Calculated properties

According to DFT (r2SCAN), ThVB₄ (Cmmm) has an average Bader charge of Th of 1.87 e, an average Bader charge of V of 1.02 e and an average Bader charge of B of -0.72 e. At the DFT (r2SCAN) level, BaZn₂SnSi (I4mm) shows an atomic volume of 23.1 Å3/atom. At the DFT (r2SCAN) level, Pt₅AgAs (P4/mmm) shows a ρλ figure of merit along the worst transport axis of 10.2 ×10⁻¹⁶ Ω m². At the DFT (r2SCAN) level, Zr(PO₄)F (C2/c) shows an energy spacing of the two uppermost valence bands of 0.00 eV. At the DFT (r2SCAN) level, CsAgRu₂O₈ (R3̄) shows a density of states at the Fermi level of 0.46 per eV per atom. At the r²SCAN+U level, BiCo₄O₈ (C2/m) shows an elastic stiffness C44 of 38.1 GPa, an elastic stiffness C55 of 49.5 GPa, an elastic stiffness C66 of 104 GPa, an elastic stiffness C15 of 16.8 GPa, an elastic stiffness C25 of -18.1 GPa and an elastic stiffness C35 of 0.6 GPa. According to r²SCAN+rVV10, La3SbPO (P21/m) has an occupation n_5d per La atom of 1.8, a DOS-weighted average of E − EF over occupied La 5d states of -3.00 eV, an occupation n_4f per La atom of 0.2, a DOS-weighted average of E − EF over occupied La 4f states of -2.83 eV, an occupation n_5s per Sb atom of 1.5 and a DOS-weighted average of E − EF over occupied Sb 5s states of -9.00 eV. At the DFT (r2SCAN) level, ScNi₅Ga₇ (Imm2) shows an elastic stiffness C44 of 68.6 GPa, an elastic stiffness C55 of 62.4 GPa and an elastic stiffness C66 of 68.5 GPa. At the DFT (r2SCAN) level, La₁₂Co₆In (Im3̄) shows an occupation n_5s per In atom of 1.3, a DOS-weighted average of E − EF over occupied In 5s states of -5.23 eV, an occupation n_5p per In atom of 2.2 and a DOS-weighted average of E − EF over occupied In 5p states of -1.14 eV. According to DFT (r2SCAN), Sr₃Pd₃Al₂ (Pnma) has an occupation n_4d per Pd atom of 9.5, a DOS-weighted average of E − EF over occupied Pd 4d states of -3.12 eV, an occupation n_3p per Al atom of 2.5 and a DOS-weighted average of E − EF over occupied Al 3p states of -2.15 eV. According to DFT (r2SCAN), La2Mg4NiRu (Amm2) has a formation enthalpy of -0.18 eV/atom. At the hybrid DFT (HSE06) level, NiCrTeO₆ (P3̄1c) shows a max. abs. magnetic moment per Ni atom (within atomic spheres) of 1.76 μ_B and a max. abs. magnetic moment per Cr atom (within atomic spheres) of 1.70 μ_B.